Simulation summary

Within r²SCAN+rVV10, a Nb substitutional on Al (Nb_Al) in Al₂SbAs (space group P4̄m2) (alloy with an ordered atomic arrangement) is found to have a distance from the Nb atom to its nearest neighbour, As (charge +1) of 2.54 Å, a displacement of the Nb atom from the lattice site (charge +1) of 0.22 Å, a distance from the Nb atom to its nearest neighbour, As (charge 0) of 2.59 Å and a displacement of the Nb atom from the lattice site (charge 0) of 0.13 Å.